## Li2WO3(TeO3) (space group P21/c)
r2SCAN results
band center of the strongest IR absorption: 643 1/cm
highest infrared intensity among the vibrational modes: 766 km/mol
combined IR intensity of all vibrational modes: 7531 km/mol
ωLO,max: 961 1/cm

## perovskite barium zirconium trisulfide
r2SCAN+rVV10 and r2SCAN results
band center of the strongest IR absorption: 115 1/cm
highest infrared intensity among the vibrational modes: 811 km/mol
combined IR intensity of all vibrational modes: 6171 km/mol
ωLO,max: 400 1/cm

## cubic Cd4Al6O12Te (space group I-43m, cubic)
r2SCAN results
band center of the strongest IR absorption: 824 1/cm
highest infrared intensity among the vibrational modes: 5841 km/mol
combined IR intensity of all vibrational modes: 13799 km/mol
ωLO,max: 889 1/cm

## KSr(CO3)F (space group P-6m2)
r2SCAN results
band center of the strongest IR absorption: 1441 1/cm
highest infrared intensity among the vibrational modes: 2346 km/mol
combined IR intensity of all vibrational modes: 3287 km/mol
ωLO,max: 1519 1/cm

## trigonal magnesium carbonate (space group P321, trigonal)
r2SCAN results
band center of the strongest IR absorption: 1427 1/cm
highest infrared intensity among the vibrational modes: 1840 km/mol
combined IR intensity of all vibrational modes: 3611 km/mol
ωLO,max: 1603 1/cm

## rutile-like Co(dca)2
r2SCAN and HSE06 results
band center of the strongest IR absorption: 2257 1/cm
highest infrared intensity among the vibrational modes: 4587 km/mol
combined IR intensity of all vibrational modes: 6608 km/mol
ωLO,max: 2340 1/cm

## triclinic ZnInF4 (space group P1, triclinic)
r2SCAN results
band center of the strongest IR absorption: 418 1/cm
highest infrared intensity among the vibrational modes: 166 km/mol
combined IR intensity of all vibrational modes: 1746 km/mol
ωLO,max: 542 1/cm

## rhombohedral caesium hexafluorouranate(V) (space group R-3, rhombohedral)
r2SCAN+U and HSE06 results
band center of the strongest IR absorption: 493 1/cm
highest infrared intensity among the vibrational modes: 931 km/mol
combined IR intensity of all vibrational modes: 1679 km/mol
ωLO,max: 568 1/cm

## calcite CaCO3 (space group R-3c)
r2SCAN results
band center of the strongest IR absorption: 1412 1/cm
highest infrared intensity among the vibrational modes: 2899 km/mol
combined IR intensity of all vibrational modes: 3814 km/mol
ωLO,max: 1560 1/cm

## SrAl2(PO4)2F2 (space group P212121)
r2SCAN results
band center of the strongest IR absorption: 1024 1/cm
highest infrared intensity among the vibrational modes: 1362 km/mol
combined IR intensity of all vibrational modes: 9910 km/mol
ωLO,max: 1186 1/cm

## monoclinic VSb(PO4)2 (space group P2_1/m, monoclinic)
r2SCAN+U and HSE06 results
band center of the strongest IR absorption: 1149 1/cm
highest infrared intensity among the vibrational modes: 2738 km/mol
combined IR intensity of all vibrational modes: 11587 km/mol
ωLO,max: 1303 1/cm

## Ca4Ti3SnSi4O20 (space group P-1)
r2SCAN results
band center of the strongest IR absorption: 844 1/cm
highest infrared intensity among the vibrational modes: 4254 km/mol
combined IR intensity of all vibrational modes: 37642 km/mol
ωLO,max: 1014 1/cm